BLYP run on cubic YPdAg₄ (F-43m) finished: average DOS within approximately ±0.2 eV of the Fermi level = 0.678 states/eV per atom
DFT (r2SCAN) run on hexagonal Y₃CuSi₂Al₃ (P-62m) finished: average DOS within approximately ±0.2 eV of the Fermi level = 0.443 states/eV per atom
DFT-PBEsol run on cubic K₂ZrTaO₆ (Fm-3m) finished: average DOS within approximately ±0.2 eV of the Fermi level = 0.515 states/eV per atom, shear modulus (VRH average) = 93.97 GPa, aggregate Young's modulus Y (VRH) = 237.3 GPa, elastic stiffness coefficient c11 = 368.0 GPa, elastic stiffness coefficient c12 = 66.00 GPa, elastic stiffness coefficient c44 = 67.74 GPa
WC run on TaPd2 (Cmcm), +1.6% biaxial strain in the (001) plane, other dimensions held finished: average DOS within approximately ±0.2 eV of the Fermi level = 0.631 states/eV per atom
SCAN+rVV10 run on MoIr2Al (P4/mmm) finished: average DOS within approximately ±0.2 eV of the Fermi level = 0.241 states/eV per atom, average Fermi velocity = 8.308 10⁵ m/s
DFT-PBEsol run on tetragonal MnPt₅ (P4/mmm) (remark: not the ground state) finished: average DOS within approximately ±0.2 eV of the Fermi level = 1.359 states/eV per atom, near-E_F spin polarization = 21.21 %, shear modulus (VRH average) = 76.62 GPa, aggregate Young's modulus Y (VRH) = 208.1 GPa, elastic stiffness coefficient c11 = 384.9 GPa, elastic stiffness coefficient c12 = 145.3 GPa
hybrid DFT (HSE06) run on delta-AuSn (P6₃/mmc), ε_biax = -2.4% in the (0001) plane finished: average DOS within approximately ±0.2 eV of the Fermi level = 0.335 states/eV per atom, average Fermi velocity = 11.12 10⁵ m/s, mean in-plane stress σ_∥ (positive = tensile) = -4.076 GPa
vdW-DF-cx run on Cu3Au-type TaIr₃ finished: average DOS within approximately ±0.2 eV of the Fermi level = 0.366 states/eV per atom, average Fermi velocity = 6.178 10⁵ m/s
DFT (r2SCAN) run on orthorhombic ScInZr₂N₄ (Cmmm) finished: average DOS within approximately ±0.2 eV of the Fermi level = 0.234 states/eV per atom
WC run on hexagonal Zr₃IrRhNiAl₃ (P-6) finished: average DOS within approximately ±0.2 eV of the Fermi level = 0.478 states/eV per atom
DFT (LDA) run on orthorhombic NbVB₂ (Pmc2₁) finished: average DOS within approximately ±0.2 eV of the Fermi level = 0.261 states/eV per atom
LDA (VWN) run on tetragonal Ir₂InGa (P4/mmm) finished: average DOS within approximately ±0.2 eV of the Fermi level = 0.323 states/eV per atom